{"formula": "β-Si3N4(0001) with 6.0 NH2 and 6.0 NH per nm²", "case": "surface N atom (bonded to 2 H and Si, and to Hf of the adsorbate; donating an H bond to N; 0.2 Å above the adsorbate-free surface's top heavy atom) beside the adsorbed product of the step N-Hf(NEtMe)3* + N2H4 → N-Hf(NEtMe)2(NHNH2)* + HNEtMe (earlier: Hf(NEtMe)4 binds at N-H and loses NEtMe as HNEtMe), coverage 0.67 per nm²", "xc": "r2SCAN on r2SCAN+rVV10 geometries", "remark": "the product may have lower forms", "Q_Bader of N (ground state) [e]": -1.68, "Bader charge of N with the core hole (hole charge included) [e]": -1.46}